First-principles data

MnFe5Co2(010) slab [Cmm2], 3.9 Å thick film
functional: HSE06
remark: doubtful
work function: 4.73 eV

Co4Pt5Ni4 [I4/m]
functional: PBEsol
total magnetic moment per atom: 0.89 μB per atom

TiNiSi-type YPdAl(001) slab, 3.8 Å thick film
functional: r2SCAN+D3(BJ)-ATM
work function: 2.83 eV

Au6AgIn3(001) slab [P21/m], 10.1 Å thick film
functional: MS0
remark: doubtful: it includes the strain energy of another functional's geometry
γ_surf: 0.72 J m⁻²

La2Ni4GeSi3 [P-4m2], neutral Si vacancy (5-fold site), 30-atom simulation cell, with respect to the elemental phases
functional: PBEsol
energy of formation: 3.13 eV

VRhNiZn(110) slab [P4mm], 7.7 Å thick film
functional: r²SCAN
average distance from each atom to its closest neighbor: 2.438 Å
slab thickness between the outermost nuclei: 6.088 Å
minimum nearest-neighbour distance: 2.399 Å

ScFe2Pt9 [P4/mmm], neutral Pt vacancy (site 1 of 4), 24-atom cell
functional: r²SCAN
remark: not the ground state
average DOS within approximately ±0.4 eV of the Fermi level: 0.703 states/eV per atom
DOS spin polarization near EF: -13.20 %
net spin magnetic moment per cell: 19.16 Bohr magnetons
maximum local spin moment: 3.611 Bohr magnetons

MgPd3Au3 [P63/m]
functional: EAM (force field)
remark: without LO-TO splitting
highest optical phonon frequency at Γ: 327 cm^-1

CoPt [I41/amd]
functional: EAM (force field)
remark: without LO-TO splitting
highest optical phonon frequency at Γ: 235 cm^-1

B5As3Sb2(100) slab [C2], 3.9 Å thick film
functional: r2SCAN+D3(BJ)
calculated energy band gap: 0.00 eV

molybdenum oxytrichloride [C2]
functional: rVV10
maximum local spin moment: 0.457 Bohr magnetons

La2Cu6P3(10-10) slab [P-62m], 18.5 Å thick film
functional: PBEsol
γ_surf: 1.03 J m⁻²

ordered CoGa0.8Al0.2(101) slab [P4/mmm], 5.6 Å thick film
functional: MACE-MPA-0 (machine-learned potential)
γ_surf: 2.23 J m⁻²

BaAgInP2(110) slab [C2/m], 8.1 Å thick film
functional: r2SCAN+D4
ionization potential: 3.44 eV

RuNbO4(100) slab [P-421m], 9.6 Å thick film
functional: r²SCAN
γ_surf: 1.48 J m⁻²

BaMnP [P4/nmm], (100) surface, 9.4 Å film
functional: HSE06
average DOS within approximately ±0.2 eV of the Fermi level: 0.445 states/eV per atom
DOS spin polarization near EF: -12.12 %
maximum local spin moment: 3.029 Bohr magnetons

Mg2Nb2O7 [C2/m]
functional: PBEsol
hole effective mass (harmonic mean over directions): 1.539 m_e
Voigt–Reuss–Hill shear modulus: 33.16 GPa
Hill Young's modulus EH: 90.19 GPa
Poisson's ratio from the Hill-averaged bulk and shear moduli: 0.360
longitudinal wave speed cL in a polycrystal: 6.248 km/s

LuCuIn(10-10) slab [P-62m], 6.3 Å thick film
functional: HSE06
work function: 3.41 eV

Cu2ZrSTe2 [P-1], neutral Zr-on-Cu antisite (next to 1 Cu, 2 S, 2 Te and 2 Zr), 24-atom supercell
functional: LDA
remark: doubtful
net spin magnetic moment per cell: 0.000 Bohr magnetons
maximum local spin moment: 0.000 Bohr magnetons

Ru4FeAl5 [P4/mmm]
functional: MACE-MPA-0 (machine-learned potential)
elastic tensor component C44: 111.8 GPa
Poisson's ratio from the Hill-averaged bulk and shear moduli: 0.217
longitudinal wave speed cL in a polycrystal: 6.374 km/s
S-wave velocity of the polycrystalline material: 3.834 km/s
θD from elastic constants: 532.1 K

EuCdPb(11-20) slab [P63mc], 7.5 Å thick film
functional: HSE06
average DOS within approximately ±0.2 eV of the Fermi level: 0.257 states/eV per atom
DOS spin polarization near EF: 9.17 %
maximum local spin moment: 7.020 Bohr magnetons

silver(I) arsenate [R3c]
functional: PBEsol
elastic tensor component C44: 15.42 GPa
Poisson's ratio from the Hill-averaged bulk and shear moduli: 0.422
longitudinal wave speed cL in a polycrystal: 3.588 km/s
S-wave velocity of the polycrystalline material: 1.321 km/s
θD from elastic constants: 184.3 K

Ba3SrMg4 [P4/mmm], neutral H interstitial, 32-atom cell, from the pure elements
functional: r2SCAN+rVV10+SOC
remark: doubtful: it includes the strain energy of another functional's geometry
energy of formation: -0.54 eV

Zr6Sn2O [P4/mnc], neutral Sn vacancy, 36-atom supercell
functional: PBEsol
average DOS within approximately ±0.4 eV of the Fermi level: 0.806 states/eV per atom